First-principles data

MnV2O5 (space group Cmcm), (011) surface by DFT (r2SCAN) → ionization potential (IP) 5.25 eV
zirconium zinc nitride (Zr3ZnN) (space group Cmcm) by isotropic Eliashberg theory in r2SCAN → superconducting transition temperature from isotropic Eliashberg theory 1.5 K
LaGeH (space group Pnma), temperature: 300 by Boltzmann equation in r2SCAN (remark: without scattering by electrons; metallic, and in good metals electrons carry most of the heat; the lattice part leaves out scattering by electrons, so may be too high) → lattice thermal conductivity (κxx + κyy + κzz)/3 at 300 K in r2SCAN 7.89 W m⁻¹ K⁻¹, smallest principal value of the lattice thermal conductivity tensor at 300 K from the Boltzmann transport equation with r²SCAN 4.82 W m⁻¹ K⁻¹, r2SCAN Boltzmann-transport lattice thermal conductivity anisotropy (highest/lowest direction) at 300 K 2.42
Zr-V-Fe compound Zr2V3Fe (space group R-3m) by DFT (r2SCAN) → G 48 GPa, E 126 GPa
antiperovskite Ho3InN by r2SCAN, for the best-conducting or the mean polarisation → photon energy at which the interband ε2 reaches 1 for the best-conducting or the mean polarization 1.15 eV, energy of the lowest-lying plasmon mode for the most conducting or the mean polarization 0.76 eV
scandium iron cobalt boride (Sc2FeCo5B2) (space group P4/mbm) by DFT (r2SCAN) → ΔEf -0.41 eV/atom
Mg3TeSe2 (space group Cc) by AMSET without the carriers' screening of phonons (r2SCAN's bands fitted to HSE06's, with spin-orbit coupling) → μp at 600 K from AMSET 2 cm²/(V s), (S²σ)_max for hole doping (AMSET, T = 600 K) 3.5 μW/(cm K²), p-type Seebeck coefficient S (10¹⁹ cm⁻³, 600 K, AMSET) 484 uV/K, dimensionless figure of merit at 600 K, optimized over hole concentration, for an assumed phonon thermal conductivity 0.18, μh (AMSET, 600 K, second-best axis) 1 cm²/(V s), polar optical phonon scattering rate of holes in the pure crystal at 600 K 355.8 per ps
Heusler Co2FeSi by DFT (r2SCAN) → ΔR between polarizations at 633 nm 0 points, avg. imaginary dielectric constant from band-to-band transitions (800–2500 nm) 0.8, ⟨σ_abs⟩/V over the 700–1350 nm band for a small sphere in H₂O 9.0 μm² per μm³, ⟨σ_abs⟩/V over the 400–700 nm band for a small sphere in H₂O 12.0 μm² per μm³
MgZnTeS (space group P3m1) by TASK → TASK-calculated energy separation between the lowest direct gap and the fundamental gap 0.19 eV
yttrium indium selenide (Y3InSe6) (space group Cmc21) by r2SCAN+rVV10 → net magnetic moment μ 0.00 μB/atom
cadmium scandium oxide (CdSc2O4) (space group Fd-3m) by hybrid DFT (HSE06) → computed lowest direct bandgap 4.50 eV, computed Eg (with SOC) 4.49 eV
Sr5As2P6 (space group C2/m) by r2SCAN+rVV10 → incompressibility 49 GPa